{"formula": "Mg6In2N", "sg": "P4/mmm", "case": "Sn substituting for In, 1 in 8", "xc": "HSE", "remark": "doubtful: it includes the strain energy of another functional's geometry", "ΔE_sub [eV]": -0.27}
{"formula": "monoclinic ordered Ga0.25Al0.75N", "sg": "P2_1", "case": "Si on the Ga site, on 1 of 4 sublattice sites", "xc": "DFT-LDA", "remark": "doubtful: it includes the strain energy of another functional's geometry", "ΔE_sub [eV]": 1.05}